[HSE06 on r²SCAN geometries] low-density amorphous structure of InGaZnO4 at 5.53 grams per cubic centimetre, O atom (neighbours Ga at 1.90 Å (which has 5 O), Zn at 2.03 Å (5 O), In at 2.11 Å (3 O), Ga at 2.30 Å (5 O); 4.08 Å from the defect) at an O vacancy holding one H (charge 0; as H on metal; the missing O was bonded to 2 In, 1 Ga and 1 Zn; nearest metals Zn at 1.6 Å, In at 2.1 Å, In at 2.7 Å, Ga at 3.2 Å and Zn at 3.5 Å) (remark: a learned potential made the glass; this form is never the stable one in HSE06): s contribution to the local spin moment in the PAW sphere = 0.003 electrons, np↑ − np↓ within the atomic PAW sphere = 0.056 electrons
[optB88-vdW//rev-vdW-DF2] the reaction N2H4* → 2 NH2* on Ru(0001) precovered with 5.9 NH per nm², 1.02 nm² cell (remark: the same calculation in rev-vdW-DF2 missed its lab check on clean surfaces' barriers): activation energy from the adsorbed reactant = 0.26 eV, transition-state energy relative to that on the clean surface, both referenced to the gas phase = 0.43 eV
[DD-r²SCAN] quartz (SiO2) in P3221, no. 154, O self-interstitial next to an O self-interstitial, lowest formation energy configuration for each q (remark: the supercell may bias an open shell's anisotropy; not checked against measurements): strain derivative of the defect formation energy, dE_f/dε, for biaxial tension in the (001) plane, q = -1, EF at the VBM = -186 meV/%, dE_f/dε for uniaxial stress ∥ [100] (ε > 0 in tension, q = -1, EF = E_VBM, min. over orientations) = -115 meV/%, max ∂E_form/∂ε for [100] uniaxial stress, tension positive, maximum taken over orientations, charge state q = -1, εF = VBM = -60 meV/%
[DFT (r2SCAN)] monoclinic HfO2, Nb incorporated on the Hf sublattice next to H at an interstitial site, charge +1, C1 symmetry, local vibrational mode: the 2nd highest of 2, a bend or wag of H across its bond to O: fraction of the mode's kinetic energy localized on the defect's H atom = 0.91, normalized kinetic energy distribution (KED) weight in the mode for a neighboring O atom 0.98 Å away from the defect's H = 0.05